Computed values

Compound & Space group & Functional & Result \\
\hline
BaNiIrGe$_2$ & I$\bar{4}$m2, no. 119 & r2SCAN meta-GGA & field gradient Vzz (Ir) 3.66 ×10²¹ V/m²; field gradient's asymmetry (Ir) 0.00; quadrupole coupling size (Ir) 72.2 MHz; highest NQR line (Ir) 36.1 MHz \\
CsAuBr2 & R-3m, No. 166 & r2SCAN+rVV10 & field gradient Vzz (Au) -38.4 ×10²¹ V/m²; field gradient's asymmetry (Au) 0.00 \\
Ca$_2$BiIrO$_8$ & Cmmm, no. 65 & r2SCAN meta-GGA & field gradient Vzz (Ir) 12.7 ×10²¹ V/m²; field gradient's asymmetry (Ir) 0.48; quadrupole coupling size (Ir) 251 MHz; highest NQR line (Ir) 130 MHz \\
Ca$_8$AuBi$_5$ & I$\bar{4}$, no. 82 & r2SCAN+rVV10 & field gradient Vzz (Au) -4.63 ×10²¹ V/m²; field gradient's asymmetry (Au) 0.00; quadrupole coupling size (Au) 61.3 MHz; highest NQR line (Au) 30.6 MHz \\
AuZn$_3$ & P6$_3$/mmc, no. 194 & r2SCAN meta-GGA & field gradient Vzz (Au) -7.73 ×10²¹ V/m²; field gradient's asymmetry (Au) 0.00; quadrupole coupling size (Au) 102 MHz; highest NQR line (Au) 51.1 MHz \\
Sr$_2$IrPdAl$_4$ & Amm2, no. 38 & r2SCAN meta-GGA & field gradient Vzz (Ir) 24.8 ×10²¹ V/m²; field gradient's asymmetry (Ir) 0.13; quadrupole coupling size (Ir) 489 MHz; highest NQR line (Ir) 245 MHz \\
Ca8Pt2Ag & Cm & r2SCAN meta-GGA & field gradient Vzz (Pt) -11.1 ×10²¹ V/m²; field gradient's asymmetry (Pt) 0.08 \\
LaNi$_4$Ir & Cmmm, no. 65 & r2SCAN meta-GGA & field gradient Vzz (Ir) -24.7 ×10²¹ V/m²; field gradient's asymmetry (Ir) 0.78 \\
Sc$_6$IrZn$_5$ & Cmmm, no. 65 & r2SCAN meta-GGA & field gradient Vzz (Ir) 1.94 ×10²¹ V/m²; field gradient's asymmetry (Ir) 0.84; quadrupole coupling size (Ir) 38.2 MHz; highest NQR line (Ir) 21.2 MHz \\
Nb$_{14}$RuIr & Cmmm, no. 65 & r2SCAN meta-GGA & field gradient Vzz (Ir) 20.0 ×10²¹ V/m²; field gradient's asymmetry (Ir) 0.38 \\
Ta$_3$Nb$_2$Au & P4/mmm, no. 123 & r2SCAN meta-GGA & field gradient Vzz (Au) -17.2 ×10²¹ V/m²; field gradient's asymmetry (Au) 0.00 \\
CsNa$_2$AuO$_2$ & Pnnm, no. 58 & r2SCAN meta-GGA & field gradient Vzz (Au) -57.1 ×10²¹ V/m²; field gradient's asymmetry (Au) 0.04; quadrupole coupling size (Au) 755 MHz; highest NQR line (Au) 378 MHz \\
Mg$_8$AuSn$_2$ & Immm, no. 71 & r2SCAN meta-GGA & field gradient Vzz (Au) -9.02 ×10²¹ V/m²; field gradient's asymmetry (Au) 0.52; quadrupole coupling size (Au) 119 MHz; highest NQR line (Au) 62.3 MHz \\
Y$_5$RhAu$_2$ & Pbam, no. 55 & r2SCAN meta-GGA & field gradient Vzz (Au) -27.6 ×10²¹ V/m²; field gradient's asymmetry (Au) 0.43; quadrupole coupling size (Au) 365 MHz; highest NQR line (Au) 188 MHz \\
Au$_2$AgIn & Pmmn, no. 59 & r2SCAN meta-GGA & field gradient Vzz (Au) 1.32 ×10²¹ V/m²; field gradient's asymmetry (Au) 0.54; quadrupole coupling size (Au) 17.4 MHz; highest NQR line (Au) 9.12 MHz \\
Sc$_2$Ir$_3$Si & P6$_3$/mmc, no. 194 & r2SCAN meta-GGA & field gradient Vzz (Ir) -26.3 ×10²¹ V/m²; field gradient's asymmetry (Ir) 0.79 \\
Sc$_5$Pt & C2/m, no. 12 & r2SCAN meta-GGA & field gradient Vzz (Pt) -16.2 ×10²¹ V/m²; field gradient's asymmetry (Pt) 0.54 \\
YPtGa$_4$ & Cmcm, no. 63 & r2SCAN meta-GGA & field gradient Vzz (Pt) 8.33 ×10²¹ V/m²; field gradient's asymmetry (Pt) 0.39 \\
Y$_2$Rh$_2$Au & P4/mbm, no. 127 & r2SCAN meta-GGA & field gradient Vzz (Au) 35.2 ×10²¹ V/m²; field gradient's asymmetry (Au) 0.00 \\
Ti$_5$VPt$_2$ & P$\bar{4}$m2, no. 115 & r2SCAN meta-GGA & field gradient Vzz (Pt) 4.00 ×10²¹ V/m²; field gradient's asymmetry (Pt) 0.03 \\
Ca6AuN & C2/m, No. 12 & r2SCAN+rVV10 & field gradient Vzz (Au) 10.6 ×10²¹ V/m²; field gradient's asymmetry (Au) 0.57; quadrupole coupling size (Au) 140 MHz; highest NQR line (Au) 73.6 MHz; field gradient Vzz (N) 0.36 ×10²¹ V/m²; field gradient's asymmetry (N) 0.53 \\
Sc$_2$Rh$_5$AuB$_2$ & P4/mbm, no. 127 & r2SCAN meta-GGA & field gradient Vzz (Au) 3.82 ×10²¹ V/m²; field gradient's asymmetry (Au) 0.00 \\
CrNiPd$_4$ & C2/m, no. 12 & r2SCAN meta-GGA & field gradient Vzz (Cr) -1.42 ×10²¹ V/m²; field gradient's asymmetry (Cr) 0.82; quadrupole coupling size (Cr) 5.15 MHz; highest NQR line (Cr) 2.85 MHz; field gradient Vzz (Ni) 2.69 ×10²¹ V/m²; field gradient's asymmetry (Ni) 0.62 \\
Sc$_3$Ir$_2$Cu & P4/mmm, no. 123 & r2SCAN meta-GGA & field gradient Vzz (Ir) 5.39 ×10²¹ V/m²; field gradient's asymmetry (Ir) 0.00; quadrupole coupling size (Ir) 106 MHz; highest NQR line (Ir) 53.2 MHz \\
Pd$_5$HgAs & P4/mmm, no. 123 & r2SCAN meta-GGA & field gradient Vzz (Hg) -0.65 ×10²¹ V/m²; field gradient's asymmetry (Hg) 0.00; quadrupole coupling size (Hg) 6.09 MHz; highest NQR line (Hg) 3.05 MHz \\
LaMg$_5$Pt$_2$ & Immm, no. 71 & r2SCAN meta-GGA & field gradient Vzz (Pt) -9.03 ×10²¹ V/m²; field gradient's asymmetry (Pt) 0.10 \\
HgPd$_2$PtO$_6$ & Cmmm, no. 65 & r2SCAN meta-GGA & field gradient Vzz (Hg) -22.0 ×10²¹ V/m²; field gradient's asymmetry (Hg) 0.62; quadrupole coupling size (Hg) 206 MHz; highest NQR line (Hg) 109 MHz \\
VWIrPt & Pmmm, no. 47 & r2SCAN meta-GGA & field gradient Vzz (Ir) -7.84 ×10²¹ V/m²; field gradient's asymmetry (Ir) 0.20; quadrupole coupling size (Ir) 155 MHz; highest NQR line (Ir) 77.8 MHz; field gradient Vzz (Pt) 3.65 ×10²¹ V/m²; field gradient's asymmetry (Pt) 0.77 \\
Y2NiIr & P21/m & r2SCAN meta-GGA & field gradient Vzz (Ir) 15.1 ×10²¹ V/m²; field gradient's asymmetry (Ir) 0.47 \\
Y$_3$IrAgAuIn$_3$ & P$\bar{6}$, no. 174 & r2SCAN meta-GGA & field gradient Vzz (Ir) 43.5 ×10²¹ V/m²; field gradient's asymmetry (Ir) 0.00; quadrupole coupling size (Ir) 858 MHz; highest NQR line (Ir) 429 MHz \\
Pd3Au2Al2 & C2/m & r2SCAN meta-GGA & field gradient Vzz (Au) 14.8 ×10²¹ V/m²; field gradient's asymmetry (Au) 0.79; quadrupole coupling size (Au) 195 MHz; highest NQR line (Au) 107 MHz \\
KAu$_2$SbS$_4$ & I222, no. 23 & r2SCAN+rVV10 & field gradient Vzz (Au) -47.4 ×10²¹ V/m²; field gradient's asymmetry (Au) 0.15 \\